4H-SiC, La substitutional on C, 4H crystal, +3 charged defect, La relaxes away from the C h-site / GGA-PBEsol (remark: from a small supercell, whose images affect the defect strongly) / smallest eigenvalue of the on-site force-constant matrix of La: 8.1 eV/Å² / middle eigenvalue of the on-site force-constant matrix of La: 20.7 eV/Å² / La self-force constant along the stiffest principal axis: 29.5 eV/Å²
a-Nb2O5, reaction Nb-O + HCl → Nb-Cl + H-O of one molecule with one Nb-O bond, one site picked for a low-lying product, d(Nb–O) = 1.87 Å, ∠Nb–O–Nb = 111°, attacked Nb bound to 5 O, leaving O to 2 Nb / r2SCAN+rVV10 (remark: a learned potential made the glass; other bonds change too; the molecule splits at another bond first; the attacked bond doesn't fully break) / ZPE correction to ΔE_rxn (relative to the separated gas molecule and glass): 0.16 eV
aqueous cleavage of the Hf-O bond of Hf(OH)3-OTi(OH)3 (a cluster model of doped or mixed HfO2) by F⁻, 3 additional explicit H₂O, etchant at 1 mol L⁻¹, path starting with binding of the new group at the metal center / PBE0-D3(BJ)/SMD//B3LYP-D4 (remark: this method missed its lab check; the metal has fewer neighbors than in many solids, so may react far more easily than its film; the metal may hold too few waters; ωB97M-V's barriers on metals are below measured ones; forms with a further bridge, which can be much lower, were left out) / activation free energy at 25 °C (largest rise from the reactants or any earlier minimum): 63.6 kJ/mol / log10 of the Eyring rate constant per bond (s⁻¹) at 25 °C and 1 M etchant: 1.7
aqueous oxidation of the Ge-Ge bond of GeH3-GeH3 (a cluster model of germanium) by H2O2 with F⁻, 3 additional explicit water molecules, 1 M preassociated etchant, single-step oxidation / LC-ωPBE-D3(BJ)/SMD//B3LYP-D4 (remark: this method missed its lab check; ωB97M-V's barriers for Ge and SiGe are far above those from measured etch rates) / activation free energy at 25 °C (largest rise from the reactants or any earlier minimum): 188.4 kJ/mol / base-10 logarithm of the per-bond Eyring rate in s⁻¹ at 25 °C and a pre-associated etchant concentration of 1 mol L⁻¹: -20.2
bare anatase TiO2(101), intact adsorbed MoOCl4, coverage 0.86 per nm² / r2SCAN on r2SCAN+rVV10 geometries (remark: partly dissociated, with a bond stretched by over 18%; at best metastable, as a reacted form is lower) / ΔE_vac relative to the adsorbate-free surface: 0.50 eV
bare Ru(0001) surface, band of the C-H stretch of CH bonded to two C and Ru (the lower in wavenumber of 2 such; one mode per cell) at the reacting site after the step Cu(acac)2 → Cu(acac)* + acac*, lateral cell size 1.0 nm² / r2SCAN+rVV10 (remark: such values missed their lab check in r2SCAN+rVV10; the product may have lower forms) / harmonic frequency ω: 3080 cm^-1 / anharmonicity-corrected wavenumber (Morse model): 2948 cm^-1 / harmonic vibrational frequency upon H-to-D isotopic substitution: 2267 cm^-1
amorphous Ga-Zn oxide (Ga:Zn = 5:1), Zn atom (neighbours O at 1.87, 1.98, 2.00 and 2.47 Å; nearest metal Zn at 2.87 Å; 3.32 Å from the defect) at an O vacancy (charge +2; the missing O was bonded to 3 Ga; nearest metals Ga at 2.3 Å, Ga at 2.3 Å, Ga at 2.9 Å, Ga at 3.0 Å and Zn at 3.3 Å) / HSE06 on r2SCAN geometries (remark: such values missed their lab check; a learned potential made the glass; includes a lasting rearrangement of the glass) / QCC C_Q for Zn-67: 42.4 MHz / η (EFG): 0.67
reaction AlH3(N(CH3)3)* → AlH3* + N(CH3)3* on Al-terminated RuAl(100) precovered with 2.5 acac per nm², 1.61 nm² cell, acac: acetylacetonate / r2SCAN+rVV10//rev-vdW-DF2 (remark: the same calculation in rev-vdW-DF2 missed its lab check on clean surfaces' barriers; the barrier may be too high, as the path starts above the reactants' lowest state; the clean surface's cell may differ in width) / change in apparent activation energy relative to the clean surface, both measured from the gas phase: 0.29 eV
alpha-quartz GeO2, Al in an interstitial position, most stable configuration on the diffusion path / r²SCAN (remark: not checked against measurements) / relaxation volume ΔV_rel of the +1 charge state, Fermi energy at the valence band edge: 28.1 Å³ / relaxation volume in charge state +1 with the Fermi level at the conduction band minimum: 34.8 Å³
ZrO2:(Mg,W) in the polar Pca2₁ phase, on 6.25% and 6.25% of cation sites respectively, zero external stress, one Zr28Mg2W2O64 SQS supercell, one domain, index 1 for the long axis and 3 for the polar axis, pointing along P relative to fluorite / GGA-PBEsol (remark: not checked against measurements) / piezoelectric charge coefficient (d33): -2.6 pm/V / piezoelectric charge coefficient (d31): -4.8 pm/V / piezoelectric charge coefficient (d32): -2.6 pm/V / piezoelectric charge coefficient (d15): -4.3 pm/V / piezoelectric charge coefficient (d24): 10.2 pm/V / d33,f piezo coefficient of a clamped thin film (c-axis direction): -4.74 pm/V
beta-YF3, Br substitutional on F, Wyckoff 4c, local environment 3 × Y and 8 × F, avg. neighbor distance 2.63 Å / DD-RSH-CAM / minimum Br–F interatomic distance in charge state +4: 1.75 Å / off-center displacement of Br (charge state +4): 1.27 Å / minimum Br–F interatomic distance in charge state +2: 1.90 Å / off-center displacement of Br (charge state +2): 0.68 Å / minimum Br–F interatomic distance in charge state +1: 2.64 Å / off-center displacement of Br (charge state +1): 0.23 Å
O vacancy near the interface of ZrO2 on SiO2 on Si(001), 2.7 Å into the amorphous SiO2 from interface 3, the second interface of SiO2 with ZrO2, at a site bonded to 1 Si + 1 Zr, Fermi level at the VBM of Si, against O2 molecules / HSE (remark: one site in one model; includes a wider rearrangement of the stack; not checked against measurements) / defect formation energy in charge state +2: 5.41 eV
cubic diamond (C), complex of an O substitutional and a Ge substitutional, charge -2, Cs symmetry, local vibrational mode: the only one found about its light atoms, mainly a stretch of C-O / PBEsol at r2SCAN's lattice / harmonic frequency ω: 1640 cm^-1
TaF on SiCl-covered, Si-terminated TaSi2(10-12) (SiCl coverage 2.6 nm⁻²), simulation cell of 1.53 nm² in the surface plane / rev-vdW-DF2 / minimum bond length from adsorbed-species tantalum to surface silicon: 2.54 Å / shortest Ta-Ta bond length at the adsorbate/surface interface: 3.18 Å / intramolecular Ta–F bond length of the adsorbed species: 1.88 Å
N on O's site with added H near the interface of amorphous Al2O3 on amorphous In3GaZn2O8, 2.4 Å into the amorphous In3GaZn2O8 from interface 1 / HSE (remark: one site in one model; the passivant doesn't stay bonded at the defect; its depth differs with its charge; this method missed its lab check) / isotropic 14N hyperfine splitting constant of the atom bearing the most spin density, in the +5 charge state: 45.2 MHz
β-Si3N4(0001) surface with 6.0 Cl atoms and 6.0 NH groups per nm², etch step (*N)2(*NH)SiCl + H2O(g) → (*N)(*NH)SiCl(OH) + *NH (H2O breaking the Si-N back bond (to *N)), periodic slab with a lateral area of 1.50 nm² / HSE06-D3(BJ)//r2SCAN+rVV10 (remark: r2SCAN+rVV10 missed its lab check on barriers) / barrier height ΔE‡ above the adsorbed pre-reaction complex: 2.40 eV / barrier height relative to the separated reactants: 2.24 eV / E_a (reverse): 1.63 eV